[r2SCAN+rVV10] trigonal Zr3S3Se2Te (space group P3m1), Sb-on-Zr substitution (Sb_{Zr}) (next to 6 S), 1 in 12: substitution energy = 4.7 eV
[WC] orthorhombic Ga3Ir2Ba (space group Cmcm), Al-on-Ga substitution (Al_{Ga}) (6-fold site), 1 in 12 (remark: doubtful: it includes the strain energy of another functional's geometry): substitution energy = -0.4 eV
[DFT-HSE06] hexagonal Ir3Y5 (space group P6_3/mcm), Hf-on-Y substitution (Hf_{Y}) (14-fold site), 1 in 20: substitution energy = 0.0 eV
[WC] Mg3Cd4S4Se3 (space group P1), P substituting for S (next to 1 Cd and 3 Mg), 1 in 8 (remark: doubtful: it includes the strain energy of another functional's geometry): substitution energy = 3.2 eV
[r2SCAN+SOC] gamma-Nb5Si3, Pb-on-Si substitution (Pb_{Si}), 1 in 12 (remark: doubtful: it includes the strain energy of another functional's geometry): substitution energy = 2.8 eV
[DFT-HSE06] hexagonal CuKS (space group P6_3/mmc), Ag-on-K substitution (Ag_{K}), 1 in 8 (remark: doubtful: it includes the strain energy of another functional's geometry): substitution energy = 2.3 eV
[DFT-r2SCAN] RuNi2Al3 (space group P-3m1), Ge substituting for Al (next to 6 Ni and 2 Ru), 1 in 18: substitution energy = 1.3 eV
[DFT-PBEsol] orthorhombic MgGeN2 (space group Pna21), Ti substituting for Ge, 1 in 8: substitution energy = -2.5 eV
[DFT-HSE06] tetragonal Nb3B2 (space group P4/mbm), Ga-on-Nb substitution (Ga_{Nb}) (12-fold site), 1 in 18 (remark: doubtful: it includes the strain energy of another functional's geometry): substitution energy = 0.8 eV
[OFR2] tetragonal AlZnLa (space group P4/nmm), Ga-on-Al substitution (Ga_{Al}), 1 in 8 (remark: doubtful: it includes the strain energy of another functional's geometry): substitution energy = -0.2 eV
[DFT-HSE06] monoclinic YLaSiO5 (space group Pc), Sb-on-Si substitution (Sb_{Si}) (site 1 of 2), 1 in 4: substitution energy = 7.2 eV
[LAK] C15 Cr2Nb (space group Fd-3m), Pb-on-Cr substitution (Pb_{Cr}), 1 in 16 (remark: doubtful: it includes the strain energy of another functional's geometry): substitution energy = 1.5 eV
[DFT (LDA)] Ba2IrAgN (space group P4/mmm), B substituting for N, 1 in 6 (remark: doubtful: it includes the strain energy of another functional's geometry): substitution energy = 2.9 eV
[r2SCAN+SOC] cubic Mg2Si, Sb-on-Si substitution (Sb_{Si}), 1 in 16 (remark: doubtful): substitution energy = -0.5 eV
[DFT-PBEsol] orthorhombic FrHPo (space group Amm2), S-on-Po substitution (S_{Po}), 1 in 12: substitution energy = 0.1 eV
[PBEsol+D3] Mg3Zn4O7 (space group Imm2), La substituting for Mg (site 2 of 2), 1 in 6 (remark: doubtful: it includes the strain energy of another functional's geometry): substitution energy = 0.0 eV